First-principles data

Within r2SCAN meta-GGA, sodium gallium phosphide (Na6GaP3) [P-1, no. 2] is found to have an electron density of states mass of 0.27 m_e, an effective density of conduction states at 300 K of 3.5e+18 per cm³, a distance to the next conduction band of 0.16 eV, a hole mass of 2.7 m_e, a hole density of states mass of 5.9 m_e and an effective density of valence states at 300 K of 3.6e+20 per cm³.